DFT results

We ran HSE03 on Al4NP2Sb [P-4m2, tetragonal] and found that its atomic volume is 19.0 A^3/atom.